Formula & Space group & Case & Theory & Spin polarization near the Fermi level [%] & Largest atomic spin magnetic moment [μB] \\
\hline
VPt3Se6Te2 & P3m1 & -1% uniaxial strain along [11-20] & SCAN+rVV10 & 37.13 & 1.856 \\